Calculated properties

GaAlPAs [Pmm2] by sX-LDA -> calculated smallest direct gap 1.768 eV
SnSi$_{2}$O$_{6}$ [C222, #21], under 5 GPa pressure by r2SCAN0 -> calculated smallest direct gap 6.405 eV
C$_{6}$H$_{10}$BrNPbS$_{2}$ [P$\bar{1}$, #2] by HSE06+D3 -> calculated smallest direct gap 4.117 eV
SrPbGeSe$_{4}$ [Ama2, #40], +3.6% shear, axes [100] and [010] by HSE -> calculated smallest direct gap 2.340 eV, median energy of the optical transitions 5.040 eV